Simulation summary

Calculations on Ir1 La1 (R-3m) with SCAN (remark: doubtful: it includes the strain energy of another functional's geometry) yield a heat of formation of -0.73 eV atom⁻¹.

With PBEsol, we obtain for CsLiCdF6 (P312) a heat of formation of -1.92 eV atom⁻¹.

Calculations on N1 Ta1 Ti1 (P-3m1) with r2SCAN yield a heat of formation of -1.22 eV atom⁻¹.

Calculations on Al1 Co1 Mn1 (P4/nmm) with MACE-MPA-0 (machine-learned potential) yield a heat of formation of -0.29 eV atom⁻¹.

With HSE06, we obtain for S5 Se1 Ti2 Zr1 (P3m1) (remark: doubtful: it includes the strain energy of another functional's geometry) a heat of formation of -1.51 eV atom⁻¹.

Calculations on Hf2 Rh1 Zr1 (P4/mmm) with vdW-DF3-opt2 yield a heat of formation of -0.47 eV atom⁻¹.

Calculations on Sc2GeSb2Te7 (P-3m1) with r2SCAN+rVV10 yield a heat of formation of -0.62 eV atom⁻¹.

Calculations on C1 Ge2 Hf3 Pt3 (I-4m2) with rev-vdW-DF2 yield a heat of formation of -0.50 eV atom⁻¹.